With hybrid DFT (HSE06), we obtain for a random alloy of GaSbAs (As fraction 0.378) (F4̄3m, cubic) an energy separation between the VBM and the lowest conduction band at the L point of 1.14 eV.
With r2SCAN+rVV10, we obtain for C₁₀H₈MnN₆O₄S₂ (P1̄, triclinic) a nearest-neighbour C–H distance of 1.08 angstrom, a nearest-neighbour C–N distance of 1.18 angstrom, a nearest-neighbour O–N distance of 1.30 angstrom, a nearest-neighbour C–S distance of 1.61 angstrom and a nearest-neighbour Mn–N distance of 2.06 angstrom.
Calculations on the (001) surface of tetragonal Mo₂B (I4/mcm, tetragonal) (top layer a half layer of B, then 2 Mo) with DFT (r2SCAN) yield an E_surf of 3.00 J/m^2.
With r2SCAN+rVV10, we obtain for Cu4Ge3SiO12 (Pmm2) an E_exfol of 42.7 meV/Å², an E_exfol/atom of 103 meV/atom, a work function difference ΔΦ between the two faces of the monolayer of 0.16 eV and a monolayer thickness t (top to bottom atomic plane) of 6.93 angstrom.
Calculations on S on O's site in Bi2(SeO3)3 (P21/c) (site 4e at 0.06 0.05 0.43) with r2SCAN with HSE06 band edges (remark: further charges may be stable) yield a 0–0 transition energy for electron capture starting from charge state +4 of 2.98 eV, a relaxation energy for electron capture in charge state +4 of 1.35 eV, an average phonon energy ⟨ħω⟩ for electron trapping at a defect of charge +4 of 28 meV, a Huang–Rhys factor S (lower bound, electron capture, q = +4) of 47.4, a classical barrier for nonradiative electron capture in the +4 charge state of 0.49 eV and a peak photon energy emitted if electron capture by the +4 charge state is radiative of 1.63 eV.
Calculations on the (101) surface of La6FeCoIn2 (I4mm) (ending in Co over La3In and Fe) with DFT (r2SCAN) yield an E_vac − E_F of 3.40 eV.
With hybrid DFT (HSE06), we obtain for a vacancy–rhenium defect pair (VW–ReW) in 2H-WS₂ (remark: Re_W–v_W(-3) may not be converged; shallow levels aren't counted) a minimum stable defect charge q of -3 e.
Calculations on a terbium-for-tellurium substitution (TbTe) in Te₂SO₇ (Pmn2₁, orthorhombic) (in the growth environment that most promotes this defect) with r2SCAN+rVV10 with HSE06 band edges (remark: The perfect crystal gains by a distortion that a defect or a carrier set off in another calculation, so it is probably unstable at 0 K, and these numbers are for the undistorted form) yield an energy of formation for net charge +1 with the electron chemical potential at the VBM of 0.58 eV and an energy of formation for net charge -1 with the electron chemical potential at the VBM of 2.43 eV.
Calculations on the (101̄7) surface of Fe₂TmO₄ (R3̄m, rhombohedral) (top layer O, then a half layer of Fe and O) with DFT (r2SCAN) yield an E_vac − E_F of 4.18 eV.
Calculations on the (112̄0) surface of AgNO₃ (R3c, rhombohedral) (top layer O, then O and O, from the bulk band edges) with DFT (r2SCAN) yield an ionization energy of 6.91 eV.
Calculations on the (100) surface of Ti4GeSi3 (P21/m) (ending in Ti2Si2 over GeSi) with DFT (r2SCAN) yield an E_vac − E_F of 4.05 eV.
Calculations on the (112) surface of Ga₄NiY (Cmcm, orthorhombic) (top layer Ga, then Ni) with DFT (r2SCAN) yield an azimuthally averaged tensile surface stress of 1.6 N/m.
Calculations on the (100) surface of Ca2BN2F (Pnma) (ending in Ca over F, from the bulk band edges) with DFT (r2SCAN) yield an electron affinity (EA) of -0.26 eV.
Calculations on the (001) surface of Y2Al (Pnma) (ending in Y over Al) with DFT (r2SCAN) yield an E_surf of 1.29 J/m^2.
Calculations on Tm on Dy's site in Dy2OS2 (P21/c) (site 4e at 0.08 0.14 0.32, in the growth that favours it most) with r2SCAN with HSE06 band edges yield an energy of formation for net charge +1 with the electron chemical potential at the VBM of 0.00 eV and an energy of formation for net charge 0 with the electron chemical potential at the VBM of 0.09 eV.
Calculations on the (001) surface of AlMnFe₂ (I4mm, tetragonal) (top layer 2 Fe, then MnAl) with DFT (r2SCAN) yield an E_vac − E_F of 4.52 eV.